Simulation summary

EAM (force field) predicts that CoPt4 [I4/mmm, #139] ((001) in-plane biaxial strain of +0.8%) has an energy relative to the unstrained cell of 1.228 meV/atom and a mean in-plane stress, positive in tension of 1.711 GPa.
r²SCAN+D3(BJ) predicts that Hf2S3Se [Fmm2, #42] (pressure: 12 GPa) has a theoretical band gap of 0.0 eV.